Computed values

[r2SCAN+rVV10 shifted to the HSE06 gap] 2H-stannic sulfide in P-3m1: theoretical blueshift of the absorption onset from the bandgap = 0.45 eV, direct absorption edge (α = 10 μm⁻¹) = 3.05 eV, absorption coefficient at 589 nm from direct transitions = 0.00 per μm, ideal solar cell efficiency for a 0.5 μm thick absorber with direct absorption only = 6.2 %
[r2SCAN+rVV10 shifted to the HSE06 gap] K2AgSbS4 in Pnn2: theoretical blueshift of the absorption onset from the bandgap = 0.28 eV, direct absorption edge (α = 10 μm⁻¹) = 2.72 eV, absorption coefficient at 589 nm from direct transitions = 0.00 per μm, ideal solar cell efficiency for a 0.5 μm thick absorber with direct absorption only = 13.9 %
[r2SCAN+rVV10 shifted to the HSE06 gap] MoTe4Br in P-1: theoretical blueshift of the absorption onset from the bandgap = 0.08 eV, direct absorption edge (α = 10 μm⁻¹) = 1.94 eV, absorption coefficient at 589 nm from direct transitions = 17 per μm, ideal solar cell efficiency for a 0.5 μm thick absorber with direct absorption only = 30.3 %
[r2SCAN shifted to the HSE06 gap] BaCeMoN4 in P21/m: theoretical blueshift of the absorption onset from the bandgap = 0.02 eV, direct absorption edge (α = 10 μm⁻¹) = 2.52 eV, absorption coefficient at 589 nm from direct transitions = 0.00 per μm, ideal solar cell efficiency for a 0.5 μm thick absorber with direct absorption only = 16.3 %
[r2SCAN+rVV10 shifted to the HSE06 gap] Cs3KCu2As2 in Pm: theoretical blueshift of the absorption onset from the bandgap = 0.15 eV, direct absorption edge (α = 10 μm⁻¹) = 2.37 eV, absorption coefficient at 589 nm from direct transitions = 2.5 per μm, ideal solar cell efficiency for a 0.5 μm thick absorber with direct absorption only = 24.8 %
[r2SCAN+U+rVV10 shifted to the HSE06 gap] KGe2VCl8 in P-1: theoretical blueshift of the absorption onset from the bandgap = 0.26 eV, direct absorption edge (α = 10 μm⁻¹) = 4.18 eV, absorption coefficient at 589 nm from direct transitions = 0.00 per μm, ideal solar cell efficiency for a 0.5 μm thick absorber with direct absorption only = 9.5 %
[r2SCAN shifted to the HSE06 gap] CaGa2As2 in R-3m: theoretical blueshift of the absorption onset from the bandgap = 0.48 eV, direct absorption edge (α = 10 μm⁻¹) = 2.27 eV, absorption coefficient at 589 nm from direct transitions = 6.9 per μm, ideal solar cell efficiency for a 0.5 μm thick absorber with direct absorption only = 7.5 %
[r2SCAN shifted to the HSE06 gap] CsK2RhO4 in I-42m: theoretical blueshift of the absorption onset from the bandgap = 0.04 eV, direct absorption edge (α = 10 μm⁻¹) = 2.61 eV, absorption coefficient at 589 nm from direct transitions = 0.00 per μm, ideal solar cell efficiency for a 0.5 μm thick absorber with direct absorption only = 10.2 %
[r2SCAN shifted to the HSE06 gap] PtIrO4 in I41md: theoretical blueshift of the absorption onset from the bandgap = 0.10 eV, direct absorption edge (α = 10 μm⁻¹) = 1.27 eV, absorption coefficient at 589 nm from direct transitions = 53 per μm, ideal solar cell efficiency for a 0.5 μm thick absorber with direct absorption only = 29.4 %
[r2SCAN+rVV10 shifted to the HSE06 gap] Se2Br2 in Aea2: theoretical blueshift of the absorption onset from the bandgap = 0.39 eV, direct absorption edge (α = 10 μm⁻¹) = 2.63 eV, absorption coefficient at 589 nm from direct transitions = 0.00 per μm, ideal solar cell efficiency for a 0.5 μm thick absorber with direct absorption only = 9.0 %
[r2SCAN+rVV10 shifted to the HSE06 gap] BiSbI6 in C2: theoretical blueshift of the absorption onset from the bandgap = 0.04 eV, direct absorption edge (α = 10 μm⁻¹) = 2.87 eV, absorption coefficient at 589 nm from direct transitions = 0.00 per μm, ideal solar cell efficiency for a 0.5 μm thick absorber with direct absorption only = 9.5 %
[r2SCAN+rVV10 shifted to the HSE06 gap] BaBiBSe4 in C2/m: theoretical blueshift of the absorption onset from the bandgap = 0.48 eV, direct absorption edge (α = 10 μm⁻¹) = 2.63 eV, absorption coefficient at 589 nm from direct transitions = 0.00 per μm, ideal solar cell efficiency for a 0.5 μm thick absorber with direct absorption only = 11.2 %
[r2SCAN shifted to the HSE06 gap] strontium nitride fluoride in I41/amd: theoretical blueshift of the absorption onset from the bandgap = 0.36 eV, direct absorption edge (α = 10 μm⁻¹) = 2.69 eV, absorption coefficient at 589 nm from direct transitions = 0.00 per μm, ideal solar cell efficiency for a 0.5 μm thick absorber with direct absorption only = 12.7 %
[r2SCAN+U+rVV10 shifted to the HSE06 gap] BaFe2I8 in C2/m: theoretical blueshift of the absorption onset from the bandgap = 0.18 eV, direct absorption edge (α = 10 μm⁻¹) = 2.42 eV, absorption coefficient at 589 nm from direct transitions = 0.00 per μm, ideal solar cell efficiency for a 0.5 μm thick absorber with direct absorption only = 15.0 %
[r2SCAN+rVV10 shifted to the HSE06 gap] Bi4Te3S3 in R3m: theoretical blueshift of the absorption onset from the bandgap = 0.07 eV, direct absorption edge (α = 10 μm⁻¹) = 1.73 eV, absorption coefficient at 589 nm from direct transitions = 34 per μm, ideal solar cell efficiency for a 0.5 μm thick absorber with direct absorption only = 21.2 %
[r2SCAN shifted to the HSE06 gap] Li8Bi2PdO10 in C2/m: theoretical blueshift of the absorption onset from the bandgap = 0.49 eV, direct absorption edge (α = 10 μm⁻¹) = 3.67 eV, absorption coefficient at 589 nm from direct transitions = 0.00 per μm, ideal solar cell efficiency for a 0.5 μm thick absorber with direct absorption only = 4.4 %
[r2SCAN+rVV10 shifted to the HSE06 gap] Rb2OsI2Br4 in Fmmm: theoretical blueshift of the absorption onset from the bandgap = 0.96 eV, direct absorption edge (α = 10 μm⁻¹) = 2.29 eV, absorption coefficient at 589 nm from direct transitions = 0.52 per μm, ideal solar cell efficiency for a 0.5 μm thick absorber with direct absorption only = 11.3 %
[r2SCAN+rVV10 shifted to the HSE06 gap] RhSeF in C2/m: theoretical blueshift of the absorption onset from the bandgap = 0.10 eV, direct absorption edge (α = 10 μm⁻¹) = 2.59 eV, absorption coefficient at 589 nm from direct transitions = 1.6 per μm, ideal solar cell efficiency for a 0.5 μm thick absorber with direct absorption only = 19.4 %
[r2SCAN+rVV10 shifted to the HSE06 gap] Rb2LiBP2 in C2/m: theoretical blueshift of the absorption onset from the bandgap = 0.14 eV, direct absorption edge (α = 10 μm⁻¹) = 2.89 eV, absorption coefficient at 589 nm from direct transitions = 0.00 per μm, ideal solar cell efficiency for a 0.5 μm thick absorber with direct absorption only = 11.1 %
[r2SCAN+rVV10 shifted to the HSE06 gap] KAlPo2 in I4/mcm: theoretical blueshift of the absorption onset from the bandgap = 0.61 eV, direct absorption edge (α = 10 μm⁻¹) = 2.84 eV, absorption coefficient at 589 nm from direct transitions = 0.00 per μm, ideal solar cell efficiency for a 0.5 μm thick absorber with direct absorption only = 9.2 %
[r2SCAN+U shifted to the HSE06 gap] MgMo2O5 in Cmcm: theoretical blueshift of the absorption onset from the bandgap = 0.12 eV, direct absorption edge (α = 10 μm⁻¹) = 2.24 eV, absorption coefficient at 589 nm from direct transitions = 3.3 per μm, ideal solar cell efficiency for a 0.5 μm thick absorber with direct absorption only = 21.2 %
[r2SCAN+rVV10 shifted to the HSE06 gap] Bi3InSe6 in P21/m: theoretical blueshift of the absorption onset from the bandgap = 0.39 eV, direct absorption edge (α = 10 μm⁻¹) = 2.16 eV, absorption coefficient at 589 nm from direct transitions = 7.8 per μm, ideal solar cell efficiency for a 0.5 μm thick absorber with direct absorption only = 22.4 %
[r2SCAN+rVV10 shifted to the HSE06 gap] Y5CoTe4 in I4/m: theoretical blueshift of the absorption onset from the bandgap = 0.10 eV, direct absorption edge (α = 10 μm⁻¹) = 1.08 eV, absorption coefficient at 589 nm from direct transitions = 26 per μm, ideal solar cell efficiency for a 0.5 μm thick absorber with direct absorption only = 13.6 %
[r2SCAN+U shifted to the HSE06 gap] Li5WO5 in C2/m: theoretical blueshift of the absorption onset from the bandgap = 0.70 eV, direct absorption edge (α = 10 μm⁻¹) = 2.86 eV, absorption coefficient at 589 nm from direct transitions = 0.35 per μm, ideal solar cell efficiency for a 0.5 μm thick absorber with direct absorption only = 12.0 %
[r2SCAN+U+rVV10 shifted to the HSE06 gap] PbMnCl6 in R-3m: theoretical blueshift of the absorption onset from the bandgap = 0.13 eV, direct absorption edge (α = 10 μm⁻¹) = 2.30 eV, absorption coefficient at 589 nm from direct transitions = 1.0 per μm, ideal solar cell efficiency for a 0.5 μm thick absorber with direct absorption only = 19.1 %
[r2SCAN shifted to the HSE06 gap] SnRuIrO6 in P42nm: theoretical blueshift of the absorption onset from the bandgap = 0.12 eV, direct absorption edge (α = 10 μm⁻¹) = 1.69 eV, absorption coefficient at 589 nm from direct transitions = 33 per μm, ideal solar cell efficiency for a 0.5 μm thick absorber with direct absorption only = 26.8 %
[r2SCAN shifted to the HSE06 gap] K2LiNpS4 in P2/m: theoretical blueshift of the absorption onset from the bandgap = 0.21 eV, direct absorption edge (α = 10 μm⁻¹) = 2.13 eV, absorption coefficient at 589 nm from direct transitions = 2.6 per μm, ideal solar cell efficiency for a 0.5 μm thick absorber with direct absorption only = 21.4 %
[r2SCAN shifted to the HSE06 gap with spin–orbit coupling] Ca2Bi2O2S3 in C2/m: theoretical blueshift of the absorption onset from the bandgap = 0.01 eV, direct absorption edge (α = 10 μm⁻¹) = 2.43 eV, absorption coefficient at 589 nm from direct transitions = 5.4 per μm, ideal solar cell efficiency for a 0.5 μm thick absorber with direct absorption only = 25.6 %
[r2SCAN+U shifted to the HSE06 gap] NiSnTaO6 in P42nm: theoretical blueshift of the absorption onset from the bandgap = 0.01 eV, direct absorption edge (α = 10 μm⁻¹) = 1.75 eV, absorption coefficient at 589 nm from direct transitions = 29 per μm, ideal solar cell efficiency for a 0.5 μm thick absorber with direct absorption only = 28.4 %
[r2SCAN shifted to the HSE06 gap] Rb2Pu3ZrO12 in Cm: theoretical blueshift of the absorption onset from the bandgap = 0.17 eV, direct absorption edge (α = 10 μm⁻¹) = 2.33 eV, absorption coefficient at 589 nm from direct transitions = 0.00 per μm, ideal solar cell efficiency for a 0.5 μm thick absorber with direct absorption only = 17.8 %
[r2SCAN+U shifted to the HSE06 gap] Ra2HoCu2CoO7 in Pmmm (remark: 4f levels left out): theoretical blueshift of the absorption onset from the bandgap = 0.59 eV, direct absorption edge (α = 10 μm⁻¹) = 2.48 eV, absorption coefficient at 589 nm from direct transitions = 0.084 per μm, ideal solar cell efficiency for a 0.5 μm thick absorber with direct absorption only = 12.4 %
[r2SCAN+rVV10 shifted to the HSE06 gap] KAuPaTe3 in Cmcm: theoretical blueshift of the absorption onset from the bandgap = 0.13 eV, direct absorption edge (α = 10 μm⁻¹) = 2.84 eV, absorption coefficient at 589 nm from direct transitions = 2.3 per μm, ideal solar cell efficiency for a 0.5 μm thick absorber with direct absorption only = 21.5 %